DFT results

Crystal & Space group & Theory & Remark & Ionic contribution to the clamped EO tensor element r$_{23}$ [pm/V] & Ionic contribution to the clamped EO tensor element r$_{42}$ [pm/V] & Ionic contribution to the clamped EO tensor element r$_{33}$ [pm/V] & Ionic contribution to the clamped EO tensor element r$_{13}$ [pm/V] & Ionic contribution to the clamped EO tensor element r$_{51}$ [pm/V] \\
\hline
Bi$_2$GeO$_5$ & Cmc2$_1$, No. 36 & r2SCAN & signs depend on the cell's orientation & 8.30 & 6.41 & 4.57 & 3.60 & 1.88 \\